Simulation summary

According to strained cells' levels (r2SCAN, without spin-orbit coupling), orthorhombic Cs4NbInP4 [P2_12_12, #18] (temperature: 900, bands: hse06, carriers: holes, doping: 19) has a hole deformation potential of 1.4 eV. According to HSE, orthorhombic CaMgCd2Te4 [Pmn2_1, #31] has a calculated band gap of 2.36 eV.